{"formula": "AgY₅Te₄", "sg": "I4/m, no. 87", "case": "(001) slab, terminated by AgY5Te4 over AgY5Te4", "xc": "r2SCAN+rVV10", "surface energy [J/m²]": 0.69}
{"formula": "Bi13O20", "sg": "I23", "case": "(110) surface, ending in half a plane of Bi over 3 O", "xc": "DFT-r2SCAN", "surface energy [J/m²]": 0.53}
{"formula": "alpha-PbO2-type ZnF₂", "case": "(010) slab, terminated by 2 F over Zn", "xc": "DFT-r2SCAN", "surface energy [J/m²]": 0.65}
{"formula": "Ga₂La₄O₉", "sg": "P2₁/c, no. 14", "case": "(010) slab, terminated by 2 Ga over 2 O, a half layer of O, 2 O and 2 La", "xc": "DFT-r2SCAN", "surface energy [J/m²]": 1.28}
{"formula": "Ag₃SbTe₄", "sg": "C2/m, no. 12", "case": "(110) slab, terminated by a half layer of Ag over 2 Te", "xc": "r2SCAN+rVV10", "surface energy [J/m²]": 0.47}
{"formula": "Mg₃SeS₂", "sg": "Immm, no. 71", "case": "(010) slab, terminated by Mg₃SeS₂ over Mg₃SeS₂", "xc": "DFT-r2SCAN", "surface energy [J/m²]": 0.45}
{"formula": "L21 AlTiCo₂", "case": "(111) slab, terminated by a half layer of Ti over Co", "xc": "DFT-r2SCAN", "surface energy [J/m²]": 3.01}
{"formula": "In₂AuPdBa", "sg": "P4/nmm, no. 129", "case": "(101) slab, terminated by Ba over PdIn", "xc": "DFT-r2SCAN", "surface energy [J/m²]": 0.82}
{"formula": "Heusler SnCuNi₂", "case": "(100) slab, terminated by a half layer of Ni over CuSn", "xc": "DFT-r2SCAN", "surface energy [J/m²]": 1.82}
{"formula": "MoK₂O₄", "sg": "C2/m, no. 12", "case": "(100) slab, terminated by K over O, 2 O, K and MoO", "xc": "DFT-r2SCAN", "surface energy [J/m²]": 0.28}
{"formula": "Ga₄Pt₄La₃", "sg": "Immm, no. 71", "case": "(001) slab, terminated by a half layer of LaPt₂ over La", "xc": "DFT-r2SCAN", "surface energy [J/m²]": 1.20}
{"formula": "melonite (NiTe₂)", "case": "(101̄0) slab, terminated by Te over Ni", "xc": "r2SCAN+rVV10", "surface energy [J/m²]": 0.70}
{"formula": "Mn₅Ge₂", "sg": "Ibam, no. 72", "case": "(010) slab, terminated by a half layer of Mn over Mn and Ge", "xc": "DFT-r2SCAN", "surface energy [J/m²]": 1.36}
{"formula": "Zn3MnSe4", "sg": "I-42m", "case": "(001) surface, ending in half a plane of Zn over 2 Se", "xc": "DFT-r2SCAN", "surface energy [J/m²]": 0.56}
{"formula": "MnCaF₆", "sg": "Fm3̄m, no. 225", "case": "(100) slab, terminated by F over CaMnF₄", "xc": "r2SCAN+U", "surface energy [J/m²]": 0.33}
{"formula": "Sr2LuIrO6", "sg": "P21/c", "case": "(010) surface, ending in O over O", "xc": "DFT-r2SCAN", "surface energy [J/m²]": 1.52}
{"formula": "TlNdP2S7", "sg": "P21/c", "case": "(010) surface, ending in S over TlS", "xc": "r2SCAN+rVV10", "surface energy [J/m²]": 0.46}
{"formula": "MgSrSi", "sg": "Pnma, no. 62", "case": "(100) slab, terminated by Sr over Mg", "xc": "DFT-r2SCAN", "surface energy [J/m²]": 0.81}
{"formula": "Mg₂P₂Se₆", "sg": "C2/m, no. 12", "case": "(001) slab, terminated by 3 Se over P", "xc": "r2SCAN+rVV10", "surface energy [J/m²]": 0.13}
{"formula": "Pt₅MgP", "sg": "P4/mmm, no. 123", "case": "(101) slab, terminated by a half layer of Pt over Pt and Pt", "xc": "DFT-r2SCAN", "surface energy [J/m²]": 1.96}
{"formula": "ZrSi2-type HfSi₂", "case": "(001) slab, terminated by HfSi₂ over HfSi₂", "xc": "DFT-r2SCAN", "surface energy [J/m²]": 1.51}
{"formula": "RhLa₃O₆", "sg": "R3̄, no. 148", "case": "(145̄0) slab, terminated by LaO₂ over LaRhO₂", "xc": "DFT-r2SCAN", "surface energy [J/m²]": 1.22}
{"formula": "Ir₂Co₁₃", "sg": "P1̄, no. 2", "case": "(12̄1) slab, terminated by Ir2Co13 over Ir2Co13", "xc": "DFT-r2SCAN", "surface energy [J/m²]": 2.28}
{"formula": "L10 PtNi", "case": "(100) slab, terminated by a half layer of Ni over Pt", "xc": "DFT-r2SCAN", "surface energy [J/m²]": 2.23}